{"compound": "Al substituting for Sc at the coincidence interface of Al3Sc(111) with N-terminated TiN(111)", "system": "substituting on the most compressed Sc site, one antisite atom per 0.87 nm², matched at 1:4 surface cells, rotated by 0°, TiN strained by -3.4% and -3.4%", "method": "r2SCAN meta-GGA", "remark": "not checked against measurements; an idealized interface, with no sites tried inside the TiN", "impurity segregation energy with respect to a substitutional lattice site in bulk Al3Sc (negative if bound) [eV]": -1.22}
{"compound": "Al on Se's site in free-standing monolayer 2H-WSe2", "method": "HSE06 hybrid DFT", "remark": "a lower bound, as the guest's own compounds aren't counted; not checked against measurements", "ΔEf, neutral charge state, W-rich, Al supplied by fcc Al [eV]": 2.81, "ΔEf, neutral charge state, Se-rich, Al supplied by fcc Al [eV]": 3.78}
{"compound": "Σ27 (115)[1-10] symmetric tilt grain boundary in rock-salt TiN", "method": "RPBE", "remark": "not checked against measurements", "separation work [J/m²]": 1.39}
{"compound": "wurtzite-type Al0.75Sc0.25N containing 4.17 at.% substitutional arsenic on an anion basis", "system": "relaxed lattice parameters and positions (zero stress), one Al36Sc12N46As2 SQS, no configurational averaging", "method": "r2SCAN+rVV10", "vL along c at constant D [km/s]": 9.35}
{"compound": "loss of CO from MoCl2(CO) to give MoCl2 in the gas phase", "method": "B2GP-PLYP-D3(BJ)//ωB97X-D3(BJ)", "remark": "not checked against measurements; a ground state's spin is unsure", "BDE at 0 K [eV]": 1.08}
{"compound": "oxidation in water of the germanium–hydrogen bond of GeH(GeH3)2-H, a cluster representing germanium, by H2O2", "system": "single-step oxidation in 1 M etchant, 6 extra water molecules treated explicitly", "method": "ωB97M-V/C-PCM//B3LYP-D4", "remark": "this method missed its lab check; probably too high, as this functional overestimates saddles with a long O-O bond", "Gibbs energy of the transition state relative to the separated reactants (Ge-O forms, H-O forms, Ge-H breaks, O-O breaks and H transfer, 25 °C) [kJ/mol]": 181.4}
{"compound": "an isolated pair of neutral Zr and Ta atoms", "system": "lowest electronic state found, spin-unrestricted", "method": "scalar-relativistic CCSD(T)", "remark": "unlike r2SCAN's", "number of unpaired electrons (nα − nβ) at r = 1.8 Å": 3}
{"compound": "gas-phase reaction [Pb(NEt2)2]2 → 2 Pb(NEt2)2", "method": "r2SCAN-D4//PBE0-D3(BJ)", "remark": "not checked against measurements", "dissociation enthalpy (T = 298 K) [kJ/mol]": 134.5}
{"compound": "clean copper (111) surface", "system": "bis(ethylcyclopentadienyl)ruthenium adsorbed on a full inhibitor layer of hexafluoroacetylacetone (enol) (bound by Hhfac → C5HO2F6* + ½ H2; 2.7 per nm²), A = 1.48 nm² per cell", "method": "optB88-vdW//r2SCAN+rVV10", "remark": "not checked against measurements; the inhibitors move aside, over an unknown barrier", "adsorption energy for molecular (undissociated) adsorption, negative if favourable [eV]": -0.78}
{"compound": "Ca-Sn co-doped wurtzite GaN with 8.33% Ca and 8.33% Sn on the cation sites", "system": "zero stress, one Ga40Ca4Sn4N48 special quasirandom structure (SQS), single-domain", "method": "r2SCAN meta-GGA", "remark": "not checked against measurements", "elastic stiffness constant C11 [GPa]": 304, "elastic stiffness constant C12 [GPa]": 122, "elastic stiffness constant C13 [GPa]": 99, "elastic stiffness constant C33 [GPa]": 314, "elastic stiffness constant C44 [GPa]": 81}
{"compound": "MoO2(C2H5)I* dissociation into MoO2I* and C2H5* on Mo(110)", "method": "r2SCAN+rVV10//rev-vdW-DF2", "remark": "the same calculation in rev-vdW-DF2 missed its lab check", "ETS − EIS, with the adsorbed reactant as initial state [eV]": 0.48}
{"compound": "hexagonal Al1 B2", "space_group": "P6/mmm", "method": "r2SCAN meta-GGA", "remark": "not checked against measurements", "a-axis Drude plasma energy squared [eV²]": 71.3, "c-axis Drude plasma energy squared [eV²]": 111}
{"compound": "B-Nb2O5", "space_group": "C2/c", "system": "point defect Cu_{i}", "method": "r2SCAN meta-GGA", "remark": "the spin is unsure; a lower state may be missing", "unpaired electron number in the q = +5 state": 0.0, "unpaired electron number in the q = +4 state": 1, "unpaired electron number in the q = +3 state": 2, "unpaired electron number in the q = +2 state": 1, "unpaired electron number in the q = +1 state": 0.0, "μ_Cu in the PAW sphere at defect charge state q = +4 [μB]": 0.40}
{"compound": "hexagonal Nb1 Si2", "space_group": "P6_222", "system": "off-center substitutional Si at the Nb site", "method": "RPBE + defect scattering theory", "remark": "not checked against measurements", "Δρ0,avg/c in the dilute limit [μΩ cm per at.%]": 58.6}
{"compound": "OsH2 + H channel of gas-phase OsH3 dissociation", "method": "ωB97M-V//ωB97X-D3(BJ)", "remark": "not checked against measurements", "BDE at 0 K [eV]": 2.97}
{"compound": "β-Ga2O3 (C2/m) with Mo on 1.67% of the Ga sites (6.3×10²⁰ cm⁻³)", "system": "periodic array of neutral dopants, site beside 6 O, at the undoped r2SCAN lattice, no spin-orbit coupling", "method": "r2SCAN meta-GGA", "remark": "not checked against measurements", "M_tot per dopant [μB]": 3, "Mo local moment [μB]": 2.51, "magnetization on the sites adjacent to Mo [μB]": 0.12}